DFT results

Task: estimate the MACE-MPA-0 (machine-learned potential) result for Ag1 Al3 Fe2 in #123.
Answer: atomic volume 13.1 Å3/atom

Q: What does HSE06+D3 give for S4 Se4 Si1 Sn3 in #10 (+1.5% biaxial strain in the (100) plane)?
A: The cell parameter a is 6.251 Å, the b-axis lattice constant is 3.703 Å, the unit-cell parameter c is 12.75 Å, the calculated density is 4.662 g/cm^3, the avg. NN distance rNN is 2.521 Å and the shortest S nearest-neighbour distance is 2.315 Å.

Q: What does SevenNet-l3i5 (machine-learned potential) give for Ni3 Ru7 in #12?
A: The B0 is 247 GPa.

Q: What does vdW-DF-cx give for Al2 C2 Ta1 in #15?
A: The calculated band-gap energy is 0.00 eV.

Q: What does hybrid DFT (HSE06) give for In5 La1 Li1 in #123?
A: The atomic volume is 25.4 Å3/atom.

Task: estimate the DFT (PBEsol) result for Cr1 Cs3 O8 in #121.
Answer: electron effective mass 3.25 m_0

Q: What does DFT (PBEsol) give for Al1 Fe5 Ni6 in #71?
A: The polycrystalline longitudinal sound velocity is 6.355 km/s, the vt (polycrystal) is 3.443 km/s and the Debye temperature derived from elastic moduli is 515.9 K.

Task: estimate the hybrid DFT (HSE06) result for Cs1 Ga1 Te2 in #40 (+2.25% shear strain between [100] and [001]).
Answer: calculated band-gap energy 2.29 eV

Q: What does DFT (PBEsol) give for Co2FeNiS6 in R3 (+0.75% uniaxial strain along [0001])?
A: The cell parameter a is 5.620 Å, the unit-cell parameter c is 14.92 Å, the calculated density is 5.187 g/cm^3, the avg. NN distance rNN is 2.184 Å, the shortest Co nearest-neighbour distance is 2.177 Å and the distance from Co to its farthest first-shell neighbor is 2.273 Å.

Q: What does PET-OMAD-S (machine-learned potential) give for Ag1 Sc1 Sr1 Te3 in #63?
A: The B0 is 41 GPa.

Task: estimate the DFT (r2SCAN) result for Al9 Cu1 Rh5 in #146 (at 9 GPa).
Answer: cell parameter a 7.057 Å, unit-cell parameter c 15.06 Å, calculated density 6.298 g/cm^3, avg. NN distance rNN 2.450 Å, shortest Cu nearest-neighbour distance 2.476 Å and distance from Cu to its farthest first-shell neighbor 2.762 Å

Task: estimate the HSE06+D3(BJ) result for Br1 H1 Se1 Ti1 in #160.
Answer: calculated band-gap energy 1.80 eV

Task: estimate the hybrid DFT (HSE06) result for Ag1 Gd1 O1 Se1 in #129.
Answer: calculated band-gap energy 1.95 eV

Task: estimate the SevenNet-0 (machine-learned potential) result for Hg1 Mn2 S1 Te4 Zn2 in #1.
Answer: G_VRH 11.08 GPa, E_Hill 30.61 GPa, ν_VRH 0.381, polycrystalline longitudinal sound velocity 3.232 km/s, vt (polycrystal) 1.417 km/s and Debye temperature derived from elastic moduli 154.0 K

Task: estimate the DFT (PBEsol) result for As2 Ba1 Ca1 Mn1 O2 Zn2 in #107.
Answer: atomic volume 17.3 Å3/atom

Q: What does DFT (r2SCAN) give for A15 V₃Ge?
A: The cell parameter a is 4.736 Å, the calculated density is 7.046 g/cm^3, the avg. NN distance rNN is 2.438 Å, the shortest Ge nearest-neighbour distance is 2.648 Å and the distance from Ge to its farthest first-shell neighbor is 2.648 Å.
When it is measured, a = 4.783 Å (Cr3Si type).